Calculated properties

Task: estimate the r²SCAN + SOC result for AgCuGeSe3 in Cc (remark: The undoped crystal's own electrons and holes change the coefficient by 10 μV/K or more up to 10¹⁹ per cm³ at 300 K, up to 10²⁰ at 600 K and up to 10²⁰ at 900 K, and the second set's often at heavier doping and lower temperature too. Those values, of which some even have their sign reversed, hang on the gap, and on giving electrons and holes the same relaxation time. r2SCAN usually makes a gap too narrow. HSE06 gives these bands a gap of 0.41 eV).
Answer: undoped Seebeck coefficient (third, 300 K) -137 μV/K, undoped Seebeck coefficient (third, 600 K) -88 μV/K and undoped Seebeck coefficient (third, 900 K) -64 μV/K

Task: estimate the r²SCAN+U result for LuV2O6 in P-1.
Answer: mean phonon frequency (Lu) 123 cm-1, mean phonon frequency (V) 355 cm-1 and mean phonon frequency (O) 446 cm-1

Q: What does r2SCAN give for Cu3Al in Pmmn (at 300 K)?
A: The cubic forces at classical thermal displacements percent of harmonic is 19, the four phonon percent of heat carrying phonons scattering is 9 and the tunnelling percent of conductivity is 3.

Q: What does r2SCAN give for Ta2O5 in Cm?
A: The electron Frohlich coupling is 4.17, the electron polaron binding is 330 meV, the electron polaron mass is 8.2 m_e, the hole Frohlich coupling is 3.99, the hole polaron binding is 311 meV and the hole polaron mass is 6.9 m_e.